[DFT-HSE06] OsTeSe in P213, cubic, nonmagnetic calculation: computed electronic band gap = 0.8 eV
[DFT-r2SCAN] Sc5GaGe2 in Cmcm: computed electronic band gap = 0.0 eV
[DD-r2SCANH] BeCo2O4 in Pnma, orthorhombic: computed electronic band gap = 3.2 eV
[DFT-HSE06] CuCdBeAlTe4 in I-4, tetragonal: computed electronic band gap = 2.5 eV
[DFT-HSE06] Hg2TaNbO6 in P1, triclinic: computed electronic band gap = 3.8 eV
[DFT-HSE06] Au2SbAsTe2 in P1: computed electronic band gap = 0.0 eV
[DFT-HSE06] GeSe2 in Fdd2, orthorhombic: computed electronic band gap = 2.5 eV [experiment: GeSe2 (amorphous): optical gap = 2.2 eV (optical absorption)]
[DFT-HSE06] Ca2PtSi in Cmcm, orthorhombic: computed electronic band gap = 0.0 eV
[DFT-HSE06] Ca4CoHf5Ti5TaO28 in P1: computed electronic band gap = 4.2 eV
[r2SCAN+rVV10] ZnB2S4 in I-4, tetragonal: computed electronic band gap = 3.1 eV
[DFT-HSE06] BaTa2O6 in P4/mmm, tetragonal: computed electronic band gap = 3.7 eV [experiment: BaTa2O6 (orthorhombic): band gap = 4.1 eV]
[DFT-HSE06] Zn5BeSe4Br4 in P-42m, tetragonal: computed electronic band gap = 3.5 eV
[DFT-HSE06] Na2In2Sb7As in P21/m, monoclinic: computed electronic band gap = 0.8 eV
[DFT-r2SCAN] KBeN in I4/mmm, tetragonal: computed electronic band gap = 1.3 eV
[DFT-r2SCAN] ScZrCN in P4/mmm: computed electronic band gap = 0.0 eV
[DD-r2SCANH] AlSF in I-4m2, tetragonal: computed electronic band gap = 5.0 eV